DFT results

GGA-PBEsol gives Sn4SO7 in R3, no. 146 (+3% shear strain between [0001] and [1-100]) an energy relative to the unstrained cell of 2.514 meV/atom and a shear stress of 2.205 GPa.
r²SCAN gives NiLi3O2 in P42/mnm, no. 136 a net magnetic moment of 0.17 μB per atom.
r²SCAN gives AlKSeTe in Cc, no. 9 an energy relative to the I212121 order of -13.93 meV/atom.
r2SCAN+D3(BJ) predicts that MgAg2ZrSe4 in I-4 has a volume of 26.9 Å³ per atom.
HSE predicts that VFeAs2 in Pmc21 (spins parallel) has a density of states within about 0.4 eV of the Fermi level of 0.300 states/eV per atom, a spin polarisation near the Fermi level of 0.36 % and a largest spin moment on one atom of 2.575 μB.
EAM (force field) predicts that CoFe2Cu3 in Pm, no. 6 has a volume of 12.0 Å³ per atom.
HSE gives ZnS in P3m1 (at 2 GPa) a calculated smallest direct gap of 3.402 eV. Experimentally, ZnS (β, F-43m) at ambient pressure has a band gap of 3.54 eV (300 K).
SevenNet-0 (machine-learned potential) gives RbHgCO3F in P-6m2 a lowest optical phonon at the zone centre (negative if imaginary) of -210.0 cm⁻¹.
AM05 predicts that AlInTi2 in P4/mmm, no. 123 (remark: without LO-TO splitting) has a highest zone-center phonon frequency of 330 cm⁻¹.
HSE06+D3 predicts that C8H8O2Te2 in P-1, no. 2 has a lattice constant a of 4.087 Å, a lattice constant b of 5.922 Å, a lattice constant c of 10.52 Å, a density of 2.619 g/cm³, a mean distance to the nearest neighbour of 1.240 Å and a shortest distance from Te to its first shell of neighbours of 2.065 Å.
MACE-MPA-0 (machine-learned potential) gives Zr2Sn in P63/mmc a volume of 22.2 Å³ per atom.
SevenNet-0 (machine-learned potential) predicts that TlUF6 in R-3 has a formation energy of -3.13 eV per atom.
evGW@r2SCAN predicts that IrKS2 in R-3m, no. 166 has a calculated band gap of 2.33 eV.
PET-OMat-S (machine-learned potential) predicts that Al4Ni2PtIr in I4mm, no. 107 has a formation energy of -0.79 eV per atom.
AM05 gives Ga2ZnSe4 in Fd-3m, no. 227 a hole mass (harmonic mean over directions) of 0.548 m_e.
r²SCAN predicts that InCd4Ba2Si3 in P-4m2, no. 115 has a density of states within about 0.2 eV of the Fermi level of 0.267 states/eV per atom.
r²SCAN predicts that MgCoGe in P4/nmm has a formation energy of -0.22 eV per atom.
r²SCAN predicts that Ba2Mg4GaSn3 in P-4m2 has a lattice constant a of 4.826 Å, a lattice constant c of 12.19 Å, a density of 4.665 g/cm³ and a mean distance to the nearest neighbour of 3.041 Å.
PET-OMat-S (machine-learned potential) predicts that Fe3Pt2Mn3 in R-3m, no. 166 (remark: not the ground state) has a volume of 13.4 Å³ per atom.
MACE-MPA-0 (machine-learned potential) predicts that rock-salt PbTe in Fm-3m has a bulk modulus of 39 GPa. Experiment gives PbTe (Fm-3m) a bulk modulus of 41.1 GPa (single crystal, 303.2 K, from single-crystal elastic constants).
BEEF-vdW gives In6CoMn5 in Immm, no. 71 (remark: doubtful: it includes the strain energy of another functional's geometry) a formation energy of 0.21 eV per atom.
r²SCAN predicts that Sc2HfZr3Zn6 in I4mm has a lattice constant a of 4.668 Å, a lattice constant c of 20.08 Å, a density of 7.093 g/cm³, a mean distance to the nearest neighbour of 2.855 Å, a shortest distance from Zr to its first shell of neighbours of 2.859 Å and a longest distance from Zr to its first shell of neighbours of 2.906 Å.
MACE-MPA-0 (machine-learned potential) predicts that B2SbAs in P-4m2, no. 115 has an elastic constant C44 of 84.89 GPa, a Poisson's ratio (Hill average) of 0.307, a Vickers hardness (empirical estimate) of 9.596 GPa, a longitudinal speed of sound in a polycrystal of 6.375 km/s, a transverse speed of sound in a polycrystal of 3.361 km/s and an elastic Debye temperature of 443.0 K.
r²SCAN gives Al2CuNiRu2 in P4mm, no. 99 (+1% uniaxial strain along [100]) a density of states within about 0.4 eV of the Fermi level of 0.819 states/eV per atom, an energy relative to the unstrained cell of 0.499 meV/atom and a uniaxial stress, positive in tension of 1.407 GPa.
rev-vdW-DF2 gives HfZrTaSe6 in P3m1 (+0.5% biaxial strain in the (0001) plane) a density of states within about 0.2 eV of the Fermi level of 0.333 states/eV per atom, an energy relative to the unstrained cell of 0.436 meV/atom and a mean in-plane stress, positive in tension of 0.648 GPa.
PET-OMAD-S (machine-learned potential) predicts that Au2SrS2 in P-3m1, no. 164 (remark: doubtful: the cell is unstable against strain in DFT) has an elastic constant C11 of 135.3 GPa, an elastic constant C12 of 78.46 GPa, an elastic constant C13 of 26.17 GPa, an elastic constant C33 of 42.61 GPa and an elastic constant C44 of -18.61 GPa.
rVV10 predicts that WMoV2S8 in Pmm2, no. 25 (on the lattice of Ta2MoWS8) has a density of states within about 0.4 eV of the Fermi level of 0.573 states/eV per atom.
EV93 predicts that Al3GaP3As in Pm, no. 6 has a mean electron effective mass of 0.42 electron masses.
vdW-DF-cx predicts that SbOBr in P4/nmm, no. 129 (+1.5% biaxial strain in the (001) plane) (remark: doubtful: it relaxed to a cell whose proportions differ from the given one's by over 8%) has a volume of 20.0 Å³ per atom.
DFT-LDA gives MnO4 in P2/m, no. 10 (spins alternating (001) planes) (remark: doubtful: it includes the strain energy of another functional's geometry) an energy relative to the ferromagnetic start of -89.44 meV per Mn atom.
WC gives Mn3Ge in Pm-3m, no. 221 (+1.5% uniaxial strain along [001]) a net magnetic moment of 1.25 μB per atom. Measurements on unstrained Mn3Ge (D0_22, I4/mmm) find a saturation moment per atom of 0.23 μB (298 K, composition Mn3.4Ge).
optB88-vdW predicts that Ti2Sr2Sb2OF2 in I4/mmm, no. 139 (+1% biaxial strain in the (001) plane) has a density of states within about 0.2 eV of the Fermi level of 0.440 states/eV per atom, an energy relative to the unstrained cell of 1.906 meV/atom and a mean in-plane stress, positive in tension of 1.488 GPa.